First-principles data

formula  symmetry  functional  result
Ca₂MgCu  Cmcm, no. 63  r2SCAN  electrons per atom (filled shells, Cu 3d) 9.9; band centre from the Fermi level (filled shells, Cu 3d) -2.96 eV
RbNa2CrO4  I-42m  r2SCAN+U  electrons per atom (filled shells, Rb 4p) 5.9; band centre from the valence band top (filled shells, Rb 4p) -11.21 eV; electrons per atom (filled shells, Cr 3d) 4.0; band centre from the valence band top (filled shells, Cr 3d) -4.92 eV; electrons per atom (filled shells, O 2p) 5.0; band centre from the valence band top (filled shells, O 2p) -3.84 eV
Fe₃NiRh₆  P2₁/m, no. 11  r2SCAN  electrons per atom (filled shells, Fe 3d) 6.4; band centre from the Fermi level (filled shells, Fe 3d) -3.56 eV; electrons per atom (filled shells, Ni 3d) 8.7; band centre from the Fermi level (filled shells, Ni 3d) -2.08 eV; electrons per atom (filled shells, Rh 4d) 8.3; band centre from the Fermi level (filled shells, Rh 4d) -2.91 eV
Nd₅Mg₄₁  I4/m, no. 87  r2SCAN  electrons per atom (filled shells, Nd 5d) 3.1; band centre from the Fermi level (filled shells, Nd 5d) -1.18 eV
LaMoO₄Cl  P2₁/c, no. 14  r2SCAN  electrons per atom (filled shells, O 2p) 4.7; band centre from the valence band top (filled shells, O 2p) -2.42 eV; electrons per atom (filled shells, Cl 3p) 5.4; band centre from the valence band top (filled shells, Cl 3p) -1.17 eV
WFe₂Be  Fm-3m, no. 225  r2SCAN  electrons per atom (filled shells, W 5d) 5.0; band centre from the Fermi level (filled shells, W 5d) -3.08 eV; electrons per atom (filled shells, Fe 3d) 6.8; band centre from the Fermi level (filled shells, Fe 3d) -2.34 eV
TiV₄Ga  Cmmm, no. 65  r2SCAN  electrons per atom (filled shells, Ga 4p) 2.8; band centre from the Fermi level (filled shells, Ga 4p) -2.79 eV
Ba2DyCu3O7  Pmmm  r2SCAN  electrons per atom (filled shells, O 2p) 5.1; band centre from the Fermi level (filled shells, O 2p) -2.71 eV
C₁₀H₁₇N₅O₅  P2₁, no. 4  r2SCAN+rVV10  electrons per atom (filled shells, C 2p) 2.5; band centre from the valence band top (filled shells, C 2p) -5.74 eV; electrons per atom (filled shells, H 1s) 0.6; band centre from the valence band top (filled shells, H 1s) -6.72 eV; electrons per atom (filled shells, O 2p) 4.8; band centre from the valence band top (filled shells, O 2p) -3.54 eV
Ca3Tl2Pb  Cmmm  r2SCAN  electrons per atom (filled shells, Pb 6p) 3.5; band centre from the Fermi level (filled shells, Pb 6p) -1.76 eV
BaCaN  P3m1, no. 156  r2SCAN+rVV10  electrons per atom (filled shells, Ba 5p) 5.9; band centre from the Fermi level (filled shells, Ba 5p) -13.84 eV; electrons per atom (filled shells, N 2p) 4.8; band centre from the Fermi level (filled shells, N 2p) -2.23 eV
6H-perovskite Ba₃SmRu₂O₉  -  r2SCAN  electrons per atom (filled shells, O 2p) 5.0; band centre from the valence band top (filled shells, O 2p) -3.30 eV
La₃Mg₇Sn₄  C2/m, no. 12  r2SCAN  electrons per atom (filled shells, La 5d) 2.5; band centre from the Fermi level (filled shells, La 5d) -1.93 eV; electrons per atom (filled shells, La 4f) 0.1; band centre from the Fermi level (filled shells, La 4f) -1.45 eV; electrons per atom (filled shells, Sn 5s) 1.6; band centre from the Fermi level (filled shells, Sn 5s) -7.85 eV
La4OsRhCl2  P2/m  r2SCAN+rVV10  electrons per atom (filled shells, La 5d) 2.0; band centre from the Fermi level (filled shells, La 5d) -2.10 eV; electrons per atom (filled shells, La 4f) 0.2; band centre from the Fermi level (filled shells, La 4f) -1.94 eV; electrons per atom (filled shells, Os 5d) 7.1; band centre from the Fermi level (filled shells, Os 5d) -1.82 eV
Y₂Fe₂RhIr₂B₄  Fmmm, no. 69  r2SCAN  electrons per atom (filled shells, Ir 5d) 7.8; band centre from the Fermi level (filled shells, Ir 5d) -4.33 eV; electrons per atom (filled shells, B 2p) 2.6; band centre from the Fermi level (filled shells, B 2p) -4.28 eV
Ba2NiFe10Sn2O22  P-3m1  r2SCAN+U  electrons per atom (filled shells, Sn 5s) 0.6; band centre from the valence band top (filled shells, Sn 5s) -6.67 eV; electrons per atom (filled shells, Sn 5p) 0.9; band centre from the valence band top (filled shells, Sn 5p) -4.17 eV; electrons per atom (filled shells, O 2p) 5.2; band centre from the valence band top (filled shells, O 2p) -2.93 eV